Calculated properties

We ran r²SCAN on Ti<sub>3</sub>In in I4/mmm and found that its energy of formation is -0.2 eV per atom.

When AuSn<sub>5</sub>Te<sub>4</sub> in I4/mmm is calculated with r²SCAN+rVV10, the energy of formation is -0.2 eV per atom.

When Sr4Al3Si in Pmm2 is calculated with r²SCAN, the energy of formation is -0.3 eV per atom.

When K3Mn2Cl2F5 in I4/mmm is calculated with r²SCAN+U, the energy of formation is -2.8 eV per atom.

When Sc<sub>5</sub>Zn<sub>2</sub>Sb in I4/mcm is calculated with r²SCAN, the energy of formation is -0.5 eV per atom.

We ran r²SCAN on KRuTeO<sub>6</sub> in P312 and found that its energy of formation is -1.3 eV per atom.

We ran r²SCAN on Cs<sub>5</sub>AgF in C2/c and found that its energy of formation is -0.7 eV per atom.

When SrCa<sub>2</sub>AsN in P4/mmm is calculated with r²SCAN, the energy of formation is -1.2 eV per atom.

We ran r²SCAN+U on Ba<sub>2</sub>CuWO<sub>6</sub> in I4/mmm and found that its energy of formation is -2.5 eV per atom.

When Pd15AgSn4 in P4/mmm is calculated with r²SCAN, the energy of formation is -0.4 eV per atom.

We ran r²SCAN on Na<sub>3</sub>LaTb<sub>2</sub>S<sub>6</sub> in C2/m and found that its energy of formation is -2.1 eV per atom.

When Sc<sub>6</sub>MgAl<sub>2</sub> in P4<sub>2</sub>/mnm is calculated with r²SCAN, the energy of formation is -0.2 eV per atom.

We ran r²SCAN on LiNiP in Pnma and found that its energy of formation is -0.7 eV per atom.

When RuIr<sub>2</sub>Ga<sub>3</sub> in Cmmm is calculated with r²SCAN, the energy of formation is -0.5 eV per atom.

We ran r²SCAN on Y<sub>3</sub>P<sub>2</sub>Te in P-3m1 and found that its energy of formation is -1.8 eV per atom.

When Sr<sub>3</sub>NiAs<sub>2</sub> in Pnma is calculated with r²SCAN+rVV10, the energy of formation is -1.0 eV per atom.

We ran r²SCAN on Zr<sub>4</sub>AlC<sub>2</sub>S in P-6m2 and found that its energy of formation is -1.1 eV per atom.

When Pb<sub>3</sub>S<sub>2</sub>Cl<sub>2</sub> in C2/m is calculated with r²SCAN+rVV10, the energy of formation is -0.9 eV per atom.

We ran r²SCAN on Cs2Li2B2P4O15 in P-1 and found that its energy of formation is -2.5 eV per atom.

When Mg<sub>6</sub>AlO<sub>8</sub> in Fm-3m is calculated with r²SCAN, the energy of formation is -2.8 eV per atom.

When Am<sub>2</sub>BN<sub>2</sub>I in P2<sub>1</sub>/m is calculated with r²SCAN, the energy of formation is -1.3 eV per atom.

We ran r²SCAN on BaCaCuSi₃ in #69 and found that its energy of formation is -0.5 eV per atom.

We ran r²SCAN+U on K2Ca2NpO6 in C2/m and found that its energy of formation is -2.9 eV per atom.

When Sr<sub>2</sub>Pt<sub>4</sub>ZnIn<sub>3</sub> in P-4m2 is calculated with r²SCAN, the energy of formation is -0.8 eV per atom.

When Sr<sub>6</sub>Pt<sub>11</sub>Sn<sub>12</sub> in Ibam is calculated with r²SCAN, the energy of formation is -0.9 eV per atom.

When AgScTe2 in P-4m2 is calculated with r²SCAN+rVV10, the energy of formation is -0.8 eV per atom.

We ran r²SCAN on WCdSr$_{2}$O$_{6}$ in No. 14 and found that its energy of formation is -2.6 eV per atom.

We ran r²SCAN on YAgAu<sub>2</sub> in Pmmn and found that its energy of formation is -0.7 eV per atom.

We ran r²SCAN on Ag<sub>8</sub>Zn<sub>3</sub>Ga<sub>2</sub> in C2/m and found that its energy of formation is 0.0 eV per atom.

When Rb2SmYSe4 in P2/m is calculated with r²SCAN+rVV10, the energy of formation is -2.0 eV per atom.

Experiment gives PtHg4 (Im-3m) a formation enthalpy of -9.1 kcal/mol, or -0.0789 eV/atom. We ran r²SCAN on PtHg<sub>4</sub> in Im-3m and found that its energy of formation is -0.2 eV per atom.

We ran r²SCAN on Li<sub>3</sub>SmBi<sub>2</sub> in P-3m1 and found that its energy of formation is -0.8 eV per atom.